DFT results

Q: What does r2SCAN+SOC give for tetragonal BaZn$_{2}$InSn in P4/nmm, tetragonal?
A: The volume is 25.3 Å³ per atom.